DFT results

Calculations on Ca2CrSbO6 [C2/m] with r2SCAN yield a formation energy from the elements of -2.57 eV per atom.

Calculations on Ca2SCl2 [R-3m] with HSE06+D3(BJ) yield a calculated band-gap energy of 4.88 eV.

Calculations on AuGaS2 [P4_2/m] with r2SCAN yield a ρ_calc of 4.811 g cm⁻³, a mean nearest-neighbor separation of 2.306 Å, a lattice parameter along the a axis of 6.097 Å, a lattice parameter c of 6.144 Å and an average Ga-site bond length (4 nearest neighbors) of 2.317 Å.

With HSE06, we obtain for Cu2CdSnSeTe3 [Cm] (+1.5% [010] uniaxial strain) a calculated band-gap energy of 0.65 eV.